Ag1 In2 Sc5 [Cmmm], (110)-oriented surface by DFT (r2SCAN) -> surface energy per unit area 1.26 J m-2
Mo5 Pt1 Ta6 [Immm], (011)-oriented surface by DFT (r2SCAN) -> surface energy per unit area 3.17 J m-2
YPt2Sn [P63/mmc], (0001) surface by DFT (r2SCAN) -> surface energy per unit area 1.43 J m-2
Ba3 O1 Sn1 [Imma], (001)-oriented surface by r²SCAN+rVV10 -> surface energy per unit area 0.65 J m-2